At the r2SCAN+rVV10 level, a suspended 6-cation-layer-thick TiO$_2$ membrane cut parallel to the (001) plane of anatase (I41/amd) (1 adsorbed NH$_3$ per face in a 2×2 cell (57 Å²)) (remark: the same calculation in HSE06 missed its lab check; sensitive to the arrangement of H; the k-mesh can miss a band edge) shows an E$_{vac}$ − E$_{VBM}$(bulk) averaged over both surfaces of 8.10 eV.
According to RPBE//rev-vdW-DF2, the cyclic adsorbate cyclo[CH$_2$CH$_2$CH$_2$CH$_2$CH$_2$CH] on a Ni(111) slab (remark: the same calculation in rev-vdW-DF2 missed its lab check) has a formation energy with CH$_4$(g) and H$_2$(g) as reference states of 6.16 eV.